First-principles data

[HSE06] Fe on W's site beside O on Se's site in free-standing monolayer 2H-WSe2 (remark: may be a broken-symmetry spin state; such sites, shapes and spins missed their lab check): M_tot (spin only, q = +1) = 1 μ_B, M_tot (spin only, q = 0) = 2 μ_B, M_tot (spin only, q = -1) = 3 μ_B